Simulation summary

Crystal & Space group & Case & Functional & Remark & Unstable stacking-fault energy, also relaxed sideways [mJ/m²] \\
\hline
InP & P63mc & γ-line for a rigid shift of 1/3[-12-10] on the (10-10) plane, slip between the closely spaced atomic planes, d = 1.20 Å & PBEsol on r2SCAN geometries & not checked against measurements & 1502 \\